First-principles data

## Hf₂MoPtSi₂ (Pmn2₁, no. 31), (010)-oriented surface, 13.4 Å thick layer
HSE06 results
remark: doubtful: it includes the strain energy of another functional's geometry
surface energy: 2.74 J/m2

## AlCoTi (P6₃/mmc, no. 194), Ga incorporated on the Al sublattice (site 1 of 2), 1 of 12 replaced
MACE-MPA-0 (machine-learned potential) results
substitution energy: 0.10 eV

## La2Mn2CGe2 (C2/m), (010) surface, 10.2 Å film
r2SCAN results
remark: doubtful
surface energy: 0.92 J/m2

## Sc5Ru4Rh (P4/mmm)
r2SCAN results
volume: 16.3 Å³/atom

## Cl₆K₂SnSr (R3, no. 146), neutral Sr-on-K antisite (site 1 of 2), 30-atom supercell
HSE06 results
calculated widest gap near the Fermi level: 2.156 eV
calculated gap between filled and empty levels: 1.994 eV
net spin moment of the cell: 1 μB
largest spin moment on one atom: 0.391 μB

## Ca4In2Ga2P3N (I4mm)
MACE-MPA-0 (machine-learned potential) results
energy of formation: -0.65 eV/atom

## CGe₇Si₄ (Cm, no. 8), neutral Si monovacancy (site 3 of 4), relative to the pure elements, supercell of 36 atoms
PBEsol results
defect formation energy: 1.63 eV

## AgGe2As3 (Cc), Se substituting for As (site 1 of 3), 1 in 18
HSE06 results
calculated gap between filled and empty levels: 0.000 eV